WN (Pm-3m), Mo on W's site
functional: optB86b-vdW on r2SCAN geometries
remark: not checked against measurements
solution energy (against bulk Mo and bulk W): -0.03 eV

interstitial Zn in amorphous Al<sub>2</sub>O<sub>3</sub>, charge 0, mean over cells' lowest sites
functional: PBEsol on r2SCAN geometries
remark: not checked against measurements; a learned potential made the glass
solution energy (against bulk Zn): 1.73 eV
solution energy (against a free Zn atom): 0.14 eV